Calculated properties

| Crystal | Space group | Case | Theory | Remark | Isotropic ¹¹⁵In hyperfine coupling a [MHz] | Axial ¹¹⁵In hyperfine coupling b (A∥ = a + 2b) [MHz] |
|---|---|---|---|---|---|---|
| bixbyite In2O3 | Ia-3 | Se on O's site, charge +1, spin 1/2, about C1 symmetry, nucleus: In with 6 O at 2.11 to 2.27 Å, 4.48 Å from the atom with the most spin | r²SCAN on HSE06 geometries | this charge is never the stable one; rough, as it's sensitive to the k-mesh; the isotropic part lacks core polarization | -32.5 | 6.87 |